Calculated properties

According to r2SCAN, an O atom (bonded to 2 In and 2 Ga; 3.41 Å from the defect) at an O vacancy holding one H (charge -1; as H on metal; the missing O was bonded to 1 In and 2 Ga; nearest metals In at 1.7 Å, Ga at 1.9 Å, Ga at 2.4 Å, In at 3.2 Å and Ga at 3.4 Å) in amorphous InGaO_x (In/Ga = 2/1) (remark: such values missed their lab check; a learned potential made the glass; it may ionize in a larger cell; metals trap two of the electrons, and in HSE06 such forms are almost never as stable as charge +1) has a nuclear quadrupole coupling constant C_Q of ¹⁷O of 1.90 MHz and a quadrupole asymmetry parameter η of 0.83.
According to r2SCAN+rVV10, interstitial hydrogen near the interface between amorphous SiO<sub>2</sub> and monolayer MoS<sub>2</sub> (0.4 Å inside 1L MoS<sub>2</sub> from interface #2, 1 O neighbours at charge +1, 1 S neighbours at charge -1) (remark: one site in one model; a metastable level in HSE06; includes a wider rearrangement of the stack; the same calculation in HSE06 missed its lab check) has an energy separation from the monolayer MoS<sub>2</sub> VBM up to the (+1/0) transition level of 1.65 eV.
At the r2SCAN-D4//ωB97X-D3(BJ) level, the gas-phase dissociation Co(vtms)(CO)2(NO) → Co(vtms)(CO)(NO) + CO (vtms: vinyltrimethylsilane) (remark: not checked against measurements) shows a bond dissociation energy D_0 of 1.42 eV.
At the LAK on r2SCAN geometries level, a Ga atom (bonded to 4 O at 1.81 to 1.88 Å) (the lower in coupling of 2 such) in amorphous GaZnO_x (Ga/Zn = 1/2) (pristine, quenched model 3) (remark: such values missed their lab check; a learned potential made the glass) shows a ⁷¹Ga quadrupolar coupling constant C_Q of -11.4 MHz.
At the ωB97X-D3(BJ) level, the reaction of SiBr<sub>4</sub> with Si<sub>2</sub>Cl<sub>6</sub> to form SiBr<sub>3</sub>SiCl<sub>3</sub> and SiBrCl<sub>3</sub> in the gas phase shows an activation entropy ΔS‡ at 298 K and 1 bar for the singlet pathway from isolated reactants of -180.8 J/(mol K) and a zero-point energy correction to the activation enthalpy from separated reactants (singlet pathway) of 0.0 kJ mol⁻¹.
At the r2SCAN on PBEsol geometries level, randomly placed Ge atoms on Ru sites in Ru (P63/mmc) (12.0 per 100 lattice sites) shows a Fermi-level DOS per atom of 0.81 states/(eV atom).
According to ωB97M-V//ωB97X-D3(BJ), the gas-phase dissociative electron attachment e⁻ + CoF(iPr-amd) → CoF + iPr-amd⁻ (iPr-amd: N,N'-diisopropylacetamidinato) (remark: not checked against measurements; a ground state's spin is unsure; spin-contaminated) has a thermochemical onset at 0 K of 2.13 eV.
According to r2SCAN, substitutional ruthenium on the zirconium site in orthorhombic perovskite PbZrO<sub>3</sub> (Pbam) (remark: this charge state isn't settled) has a d<sub>min</sub>(Ru–O), q = -4 of 2.00 Å and an off-center distance of the Ru dopant, charge state -4 of 0.95 Å.
At the HSE06 on r2SCAN geometries level, an O atom (bonded to 2 In and 1 Ga; to 2 In and 2 Ga without the defect; 2.66 Å from the defect) at an O vacancy (charge +2; the missing O was bonded to 2 In and 2 Ga; nearest metals Ga at 2.0 Å, Ga at 2.1 Å, In at 2.4 Å, In at 2.5 Å and Ga at 3.2 Å) in amorphous InGaO_x (In/Ga = 1/1) (remark: such values missed their lab check; a learned potential made the glass) shows a nuclear quadrupole coupling constant C_Q of ¹⁷O of 5.63 MHz.
According to HSE06 on r2SCAN+rVV10 geometries, perovskite-phase CaTiO<sub>3</sub> with Ba occupying 2 of the Ca sites and Zr occupying 2 of the Ti sites in 8 formula units (single special quasi-random cell, stress-free bulk, Cc) (remark: not checked against measurements) has a computed band gap of 4.2 eV.
According to PBEsol on rescaled r2SCAN geometries, a free-standing 1.12 nm thick (110) film of W (Im-3m) (5 atomic layers, with 7 O atoms/nm² adsorbed in an ordered layer on the top face) has a DOS at E<sub>F</sub> per conductor atom of 0.585 states/(eV atom).
At the rev-vdW-DF2//r2SCAN+rVV10 level, the etch step HBr(g) → Br (on 1 Ga) + H (on 1 OH) (HBr splitting its H-Br bond, starting over Ga and O) on beta-Ga<sub>2</sub>O<sub>3</sub>(010) bearing 5.8 terminal OH/nm² and 5.8 bridging OH/nm² (periodic slab with a lateral area of 1.37 nm²) (remark: not checked against measurements) shows an initial-state adsorption energy E<sub>ad</sub> (negative for binding) of -0.36 eV.